Computed values

formula  symmetry  functional  remark  formation energy [eV/atom]  experiment
Co2RuTa  I4/mmm  MACE-MPA-0 (machine-learned potential)  -  -0.2  -
Mg4Sr  I4/m  BLYP  doubtful: it includes the strain energy of another functional's geometry  0.0  -
NiAs-type TiS  -  r2SCAN  -  -1.6  formation enthalpy = -65 kcal/mol, or -1.41 eV/atom (298 K)
ordered Hf0.5Zr1.5TiN2  Cm  PBEsol  -  -1.7  -
AgRhMg6  I4/mmm  optB86b-vdW  doubtful: it includes the strain energy of another functional's geometry  -0.2  -
Mg3BeC2  Pn-3m  PET-MAD-S 1.6 (machine-learned potential)  -  0.3  -
Ni2PdPtSi4  Pm  LAK  doubtful: it includes the strain energy of another functional's geometry  -0.4  -
ZrNbSb  I4/mmm  r2SCAN  -  -0.6  -